First-principles data

r2SCAN ΔSCF on r2SCAN+rVV10 geometries gives an N atom (in ClH4HfN2; bonded to 2 H and Hf; one of 2 alike) of the adsorbed product of the step N-HfCl2(NH2)* + NH3 → N-HfCl(NH2)2* + HCl (earlier: HfCl4 binds at N-H and loses Cl as HCl, then NH3 replaces the grafted group's Cl with NH2, releasing HCl) on β-Si3N4(0001) (6.0 NH2/nm², 6.0 NH/nm²) (coverage 0.67 × 10¹⁴ cm⁻²) (remark: its lab check passed, but had no case like this; the product may have lower forms) a N 1s core-level binding energy (CLBE, from the surface's pre-adsorption vacuum level, aligned to one measured peak) of 400.80 eV, a binding energy offset of the nitrogen 1s photoemission peak from the substrate's own peak of 0.38 eV, an initial-state contribution to the N 1s core-level shift relative to the substrate peak of -0.29 eV and a final-state relaxation term in BE(N 1s) − BE(substrate N 1s) of 0.67 eV.

r2SCAN ΔSCF on r2SCAN+rVV10 geometries predicts that an N atom (in a molecule with no bond to the surface; bonded to C and N; accepting an H bond from O) of intact adsorbed 1,2,4-triazole on am-SiO2 with a surface OH concentration of 4.1 per nm² (coverage 0.69 × 10¹⁴ cm⁻²) (remark: its lab check passed, but had no case like this; one small patch, and a learned potential made the glass; the surface is metastable, as it has a lower form) has a N 1s core-level binding energy (CLBE, from the surface's pre-adsorption vacuum level, aligned to one measured peak) of 405.99 eV.